DFT results

We ran r²SCAN on CuGeF6 (P-1) (-0.5% biaxial strain in the (001) plane) and found that its lowest ω_opt(Γ) (< 0 if imaginary) is 121.5 cm^-1.